First-principles data

Calculations on O4 Pd3 Sr1 in Pm$\bar{3}$n, no. 223 with r²SCAN yield a Sr 4d contribution to N(E$_{F}$) in states per eV per Sr atom of 0.004, a Pd 4d contribution to N(E$_{F}$) in states per eV per Pd atom of 0.27 and an O 2p contribution to N(E$_{F}$) in states per eV per O atom of 0.052.